Crystal, Symmetry, System, Method, Specific surface energy [J m-2]
(121) Ho2Tl3 surface, P4/m, -, r2SCAN, 0.77
(11-20) Au2InGaO4 surface, P-3m1, -, r2SCAN, 0.86
(010) CdZn7Te8O32 surface, C2, -, r2SCAN, 0.66
(100) Co15B16As surface, Cm, -, r2SCAN, 1.70
(112) ScAu2 surface, I4/mmm, -, r²SCAN+rVV10, 1.67
(20-1) C6ON4 surface, P21/c, -, r²SCAN+rVV10, 0.17
HfZr4TiSi4, P4/m, (201) surface, r2SCAN, 1.96
Fe11Si5, I4/mmm, (103) surface, r2SCAN, 2.02
(101) chalcopyrite ZnSiP2 surface, I-42d, -, r2SCAN, 1.05
(11-23) Zr2NiAl3 surface, R-3m, -, r²SCAN+rVV10, 2.12
(001) layered perovskite Sr2MoO4 surface, -, -, PBEsol, 0.82
(10-12) GdPt2Sn surface, P63/mmc, -, r2SCAN, 1.22
(210) cubic Rb2KFeF6 surface, -, -, r²SCAN+U, 0.45
CdC6O4N2H2, P21/c, (10-1) surface, r²SCAN+rVV10, 0.36
Sr3Ga5, P63/mmc, (10-10) surface, r2SCAN, 0.75
(001) KLaPdO3 surface, C2/m, -, r2SCAN, 0.45
Hf3TaAl2C2, P3m1, (0001) surface, r2SCAN, 2.08
(101) La5Pb4 surface, Pnma, -, r²SCAN+rVV10, 0.97
(001) ordered Mg0.5Hg0.5Se surface, P-4m2, -, r²SCAN+rVV10, 0.29
CdNiFe4O8, R3m, (01-12) surface, r²SCAN+U, 1.12
Pd4AuB, C2/m, (110) surface, r2SCAN, 1.53
(120) Sr5In2Bi6 surface, Pbam, -, r²SCAN+rVV10, 0.52
sudburyite (PdSb), P63/mmc, (10-11) surface, r²SCAN+rVV10, 1.02
(011) Lu2ZrO5 surface, Cmcm, -, r2SCAN, 1.15
(110) Ca3La4O9 surface, Cc, -, r2SCAN, 1.07
(130) Li2BaAu3 surface, Cmcm, -, r²SCAN+rVV10, 0.79
(331) MgTiAu2 surface, Fm-3m, -, r2SCAN, 1.31
(111) VO surface, Pmmn, -, r²SCAN+U, 1.93
(11-24) NiAs-type MnSb surface, -, -, r2SCAN, 0.72
(001) Li5YS4 surface, Immm, -, r2SCAN, 0.44
(010) Sr2BeO3 surface, C2/c, -, r²SCAN+rVV10, 1.01
WMoC2, P-6m2, (21-30) surface, r2SCAN, 3.87